Q: What does r2SCAN give for tetragonal LaIrSi3 in I4mm, No. 107?
A: The logarithmic mean energy of the phonons that couple in r2SCAN is 21.8 meV, the London penetration depth without defects in r2SCAN is 58 nm, the coherence length without defects in r2SCAN is 931 nm and the product of λ and the phonons' mean square energy in r2SCAN is 321 meV².

Task: estimate the r2SCAN result for rhombohedral InSnTe2 in R-3m, No. 166.
Answer: logarithmic mean energy of the phonons that couple in r2SCAN 7.5 meV, London penetration depth without defects in r2SCAN 60 nm, coherence length without defects in r2SCAN 100 nm, spread of the superconducting gap over the Fermi surface in r2SCAN 15 % and product of λ and the phonons' mean square energy in r2SCAN 71 meV²